Calculated properties

a ferroelectric Pca2_1 Hf0.5Zr0.5O2(001) film sandwiched between N-terminated TiN(111) electrodes under short-circuit conditions (8 cation planes thick, ordered alloy, rock-salt TiN strained to fit the film, abrupt single-domain model, polarization counted from cubic fluorite, with 1/2 O removed for each outermost cation at its top interface, at the bottom electrode) was studied in PBEsol with a finer k-mesh on r²SCAN+rVV10 geometries (remark: the same calculation in r2SCAN+rVV10 missed its lab check; an electrode reconstructed; includes any change in the interface's bonding), where its n-type SBH difference between polarization states (away from minus toward the electrode) equals -1.68 eV.